Calculated properties

Crystal; Symmetry; System; Theory; Remark; Result
β-Si₃N₄; -; C–Hf defect pair (C_Si–Hf_Si), C1 geometry, q = -2; PBEsol at r2SCAN's lattice; -; bond length C-N (the shortest at the defect) 1.312 Å
gaseous methyl isocyanide (CNMe); -; C atom (bonded to N), isolated gas-phase molecule; r2SCAN+rVV10; -; bond length C-N 1.17 Å
alpha-Al2O3; R-3c; C on Al's site next to N on O's site, charge -2, C1 symmetry; PBEsol at r2SCAN's lattice; -; bond length C-N (at the defect) 1.235 Å
α-cristobalite SiO₂(101) surface with 4.9 single silanol groups per nm²; -; "C atom (in C4H12NSi; bonded to N and 3 C) of the adsorbed product of the step O-H* + SiH2(NHtBu)2 → O-SiH2(NHtBu)* + tBuNH2, adsorbed at an areal density of 0.61/nm²"; r2SCAN+rVV10; the product may have lower forms; "bond length C-N 1.49 Å; bond length C-C 1.53 Å; height above the adsorbate-free surface's top heavy atom 2.7 Å"
w-AlN; -; interstitial C atom (Cᵢ), charge state +2, C_3v symmetry; PBEsol at r2SCAN's lattice; -; bond length C-N (at the defect) 1.198 Å